Simulation summary

According to HISS, a Ga vacancy with added 3 H near the interface of amorphous Al2O3 on amorphous InGaZnO4 (2.2 Å into the amorphous InGaZnO4 from interface 1) (remark: one site in one model; a metastable level in HSE06; the glass itself may hold the carrier; includes a wider rearrangement of the stack; the same calculation in HSE06 missed its lab check) has an ε(+2/+1) − E_VBM, a-InGaZnO4 of 2.80 eV.
According to HSE06, 3 H added to a Ga vacancy near the interface of a-SiO2 deposited on a-InGaZnO4 (within non-crystalline InGaZnO4, 2.6 Å from interface no. 1) (remark: one site in one model; one charge is only metastable; the glass itself may hold the carrier; includes a wider rearrangement of the stack; this method missed its lab check) has an ε(+1/0) − E_VBM, a-InGaZnO4 of -0.31 eV.